At the harmonic transition-state theory on RPBE//rev-vdW-DF2 level, the reaction chd* → cyclo[CH2CHCHCHCHCH]* + H* on Ru(0001) precovered with 2.5 acac per nm² (1.59 nm² cell, acac: acetylacetonate, chd: 1,3-cyclohexadiene) (remark: any barrier to entering the layer is left out; may be too fast, as any rise to the separated fragments isn't counted) shows a log10 of the probability of reaction per impinging gas molecule at 300 °C, provided the layer does not block it of -10.9.